{"compound": "a-InGaZnO4", "system": "O atom (bonded to 2 In, 1 Ga and 1 Zn; 2.72 Å from the defect) at an O vacancy (charge +2; the missing O was bonded to 1 In and 3 Zn; nearest metals Zn at 2.2 Å, In at 2.2 Å, Zn at 2.4 Å, Zn at 2.5 Å and Zn at 3.3 Å)", "method": "HSE06 on r2SCAN geometries", "remark": "such values missed their lab check; a learned potential made the glass", "quadrupole coupling C_Q of ¹⁷O [MHz]": -3.05}
{"compound": "amorphous oxide with a metal composition of In:Ga:Zn = 2:2:1", "system": "O atom (bonded to 2 In and 1 Zn; 3.12 Å from the defect) at interstitial H (charge -1; as a hydroxyl; nearest metals In at 2.5 Å, In at 2.7 Å, Ga at 2.8 Å, In at 2.8 Å and In at 2.9 Å)", "method": "LAK on r2SCAN geometries", "remark": "such values missed their lab check; a learned potential made the glass; metals trap two of the electrons, and in HSE06 such forms are almost never as stable as charge +1", "quadrupole coupling C_Q of ¹⁷O [MHz]": 5.36}
{"compound": "amorphous In-Ga oxide (In:Ga = 1:5)", "system": "O atom (bonded to 1 In and 2 Ga; 3.36 Å from the defect) at interstitial H (charge +1; as a hydroxyl; nearest metals Ga at 2.3 Å, Ga at 2.4 Å, Ga at 2.5 Å, In at 3.1 Å and In at 3.2 Å)", "method": "HSE06 on r2SCAN geometries", "remark": "such values missed their lab check; a learned potential made the glass", "quadrupole coupling C_Q of ¹⁷O [MHz]": 5.49}
{"compound": "amorphous In-Zn oxide (In:Zn = 1:2)", "system": "O atom (bonded to 1 In and 3 Zn; 3.29 Å from the defect) at interstitial H (charge -1; as a hydroxyl; nearest metals Zn at 2.5 Å, Zn at 2.5 Å, In at 2.5 Å, Zn at 2.6 Å and Zn at 2.8 Å)", "method": "LAK on r2SCAN geometries", "remark": "such values missed their lab check; a learned potential made the glass; metals trap two of the electrons, and in HSE06 such forms are almost never as stable as charge +1", "quadrupole coupling C_Q of ¹⁷O [MHz]": 1.65}
{"compound": "amorphous In-Ga-Zn oxide (In:Ga:Zn = 10:1:1)", "system": "O atom (bonded to 4 In; 2.82 Å from the defect) at interstitial H (charge -1; as H on metal; nearest metals In at 1.9 Å, In at 2.3 Å, In at 2.9 Å, Ga at 3.1 Å and Ga at 3.4 Å)", "method": "HSE06 on r2SCAN geometries", "remark": "such values missed their lab check; a learned potential made the glass; usually not the lowest form at this charge", "quadrupole coupling C_Q of ¹⁷O [MHz]": 2.38}
{"compound": "amorphous oxide with a metal composition of In:Ga:Zn = 3:1:1", "system": "O atom (bonded to 3 In and 1 Zn; 3.08 Å from the defect) at an O vacancy holding two H (charge 0; as two H on metals; the missing O was bonded to 1 In and 3 Zn; nearest metals Zn at 1.9 Å, Zn at 2.1 Å, In at 2.1 Å, Zn at 2.8 Å and Zn at 3.3 Å)", "method": "r2SCAN", "remark": "such values missed their lab check; a learned potential made the glass", "quadrupole coupling C_Q of ¹⁷O [MHz]": -2.23, "field-gradient asymmetry η": 0.53}
{"compound": "amorphous oxide with a metal composition of In:Ga:Zn = 1:3:2", "system": "O atom (bonded to 1 In and 2 Ga at 1.82 to 2.14 Å) (the lower in coupling of 2 such), undefected host, quenched structure no. 4", "method": "r2SCAN", "remark": "such values missed their lab check; a learned potential made the glass; the sign means little, as η is near 1", "quadrupole coupling C_Q of ¹⁷O [MHz]": 3.96, "field-gradient asymmetry η": 0.97}
{"compound": "amorphous In-Ga-Zn oxide (In:Ga:Zn = 1:2:1)", "system": "O atom (bonded to 2 In and 1 Ga; 3.22 Å from the defect) at an O vacancy (charge 0; the missing O was bonded to 1 In, 2 Ga and 1 Zn; nearest metals Ga at 1.6 Å, In at 1.7 Å, Ga at 2.5 Å, Zn at 2.6 Å and In at 3.8 Å)", "method": "LAK on r2SCAN geometries", "remark": "such values missed their lab check; a learned potential made the glass", "quadrupole coupling C_Q of ¹⁷O [MHz]": 3.99}